Computed values

Task: estimate the r²SCAN with HSE06 band edges result for a Nb vacancy defect in NbFeSb in F$\bar{4}$3m, cubic (in the growth that favours it most).
Answer: formation energy (E$_F$ = E$_g$/2) 2.00 eV

Task: estimate the DFT-r2SCAN result for a neutral La vacancy defect in Ca$_2$LaZn$_4$Si$_4$ in Immm, orthorhombic (La-rich).
Answer: formation energy before relaxation 4.06 eV

Q: What does DFT-r2SCAN give for a dilute Si solute in Zr$_3$Se in Pnma, orthorhombic (remark: it replaces Se; with a chemical potential of -3.17 eV for the replaced atom)?
A: The solution enthalpy referenced to the pure solute element is -2.48 eV.

Q: What does DFT-r2SCAN give for a self-trapped electron in Ca$_2$TiO$_4$ in Pnma, orthorhombic?
A: The trapping energy E$_{trap}$ is 0.63 eV, the level position below the CBM is 1.85 eV, the structural distortion energy ΔE$_{dist}$ is 1.22 eV and the hopping energy barrier E$_{hop}$ is 0.39 eV.